Simulation summary

Compound & Symmetry & System & Method & Remark & Result \\
\hline
VRu4Ge3 (vanadium ruthenium germanide) & I4/mmm & - & GAM & - & electronic density of states near the Fermi level (within about 0.4 eV) 0.547 states/eV per atom; DOS spin polarization near EF 57.13 %; largest local spin magnetic moment μ_spin 0.973 μB \\
fcc Pd & - & substitutional Ta impurity (Ta(Pd)), 3.7% Ta doping & HSE06 & - & electronic density of states near the Fermi level (within about 0.4 eV) 1.090 states/eV per atom \\
YHBrI & - & neutral Br vacancy defect (Vac(Br)) in a sheet, supercell of 36 atoms & r2SCAN & doubtful & E_vac − E_CBM 3.22 eV \\
Nb2MoCN2 & P3m1 & Hf at the Nb position (Hf(Nb)) (next to 3 C and 3 N), substitution level 1/8 & HSE06 & - & energy of substitution 0.39 eV \\
LiAlP2S6 & - & Se substituting for P in a sheet, 1 in 8 & r2SCAN & doubtful & E_vac − E_VBM 5.82 eV \\
intermetallic Sc5FeZn4 & P4/mmm & (110) surface, 6.8 Å thick & HSE12 & - & magnetic moment 0.11 Bohr magnetons per atom \\
CaSn2Br6 (calcium tin bromide) & C2/m & two-dimensional crystal, layer count 3 & LDA & - & E_vac − E_VBM 6.68 eV \\
CaMg5Se6 & C2/m & - & PET-MAD-S 1.6 (machine-learned potential) & - & B0 63 GPa \\
Mo3S3SeTe2 & Cm & - & vdW-DF3-opt1 & - & electron effective mass m* 0.71 m0 \\
Ba5TaN4F2 & Cm & P at the N position (P(N)) (4-fold site), substitution level 1/12 & r2SCAN+rVV10+SOC & doubtful: it includes the strain energy of another functional's geometry & energy of substitution 0.39 eV \\
Cu3Ag3O2 (copper silver oxide) & P1 & - & BEEF-vdW & - & volume 14.0 Å³/atom \\
CaBe2Ge2-type ThCo2P2 & - & - & r2SCAN & - & electronic density of states near the Fermi level (within about 0.2 eV) 0.292 states/eV per atom; DOS spin polarization near EF 18.73 %; largest local spin magnetic moment μ_spin 0.851 μB \\
La3W2N6 & I4/mmm & neutral La vacancy (9-fold site), 33-atom cell & r2SCAN & - & mean outward relaxation of the nearest neighbours around the defect 0.086 angstrom; largest displacement magnitude among host-lattice atoms 0.179 angstrom \\
intermetallic Ba3MgAg2 & P4/mmm & - & r2SCAN & - & electronic density of states near the Fermi level (within about 0.2 eV) 1.002 states/eV per atom \\
Y2Pd2Au & P4/mbm & - & rMS-RPBEl & doubtful: it includes the strain energy of another functional's geometry & heat of formation -0.91 eV/atom \\
InGa2P2As & P3m1 & neutral Ga vacancy defect (Vac(Ga)) (site 3 of 4), 36 atoms per supercell, pure elements as reference & r2SCAN+SOC & doubtful & ΔEf 3.86 eV \\
NdIrInAl2Ga2 & P-4m2 & - & mBEEF & - & computed energy gap 0.00 eV \\
Ba8IrO2 (barium iridium oxide) & P-1 & neutral C interstitial (C(i)), 33 atoms per supercell, pure elements as reference & PBEsol & - & ΔEf 1.67 eV \\
K2NiF6 (potassium nickel fluoride) & Fm-3m & (110) surface, 11.4 Å thick & LDA & - & E_vac − E_CBM 6.79 eV \\
ScSbO4 & I41md & neutral antisite Sc on the Sb sublattice (Sc(Sb)), supercell of 24 atoms & r2SCAN & - & net spin magnetization integrated over the cell 1.999 μB; largest local spin magnetic moment μ_spin 0.587 μB \\
Sc6AsP2Sb2Bi & C2/m & - & SCAN & - & electronic density of states near the Fermi level (within about 0.4 eV) 0.227 states/eV per atom \\
FeSeO4 & Pmn21 & (100) surface, 11.9 Å thick & HSE06 & not the ground state & largest local spin magnetic moment μ_spin 3.584 μB \\
TaPt & P4/nmm & (110) surface, 11.8 Å film & PBEsol & - & electronic density of states near the Fermi level (within about 0.2 eV) 0.642 states/eV per atom \\
Ti6C5F & C2/m & - & r2SCAN+rVV10 & - & electronic density of states near the Fermi level (within about 0.4 eV) 0.307 states/eV per atom \\
TiV2MoN4 (titanium vanadium molybdenum nitride) & P3m1 & neutral Mo vacancy defect (Va(Mo)), supercell of 32 atoms & PBEsol+DMFT & - & largest long-lived d-shell local moment in the paramagnetic state 0.621 μB; maximum equal-time d-shell moment 1.851 μB \\
Pb4SSeTe2 & P4mm & - & HSE06 & - & computed energy gap 0.66 eV \\
intermetallic Sr2Pd2In3 & C2/m & Cd at the In position (Cd(In)) (4-fold site), substitution level 1/12 & PBEsol & - & electronic density of states near the Fermi level (within about 0.4 eV) 0.501 states/eV per atom \\
K3NaAg2SbBi & Pm & - & PBEsol & doubtful & mean electronic dielectric constant ε∞ 9.297; directionally averaged long-wavelength refractive index 3.049 \\
K2TiRuO6 (potassium titanium ruthenium oxide) & Fm-3m & - & r2SCAN+rVV10 & - & electronic density of states near the Fermi level (within about 0.4 eV) 0.419 states/eV per atom \\
double perovskite LiLa2SbO6 & - & (010) surface, 11.5 Å thick & HSE06 & - & computed energy gap 4.04 eV \\
CdZn2S3 (cadmium zinc sulfide) & P31m & (10-10) surface, 17.5 Å thick & HSE06 & - & computed Eg^dir 3.016 eV \\
intermetallic FeRh3Al2 & P4/mmm & (101) surface, 11.2 Å thick & PBEsol & - & electronic density of states near the Fermi level (within about 0.2 eV) 0.550 states/eV per atom; DOS spin polarization near EF -49.54 %; largest local spin magnetic moment μ_spin 3.229 μB \\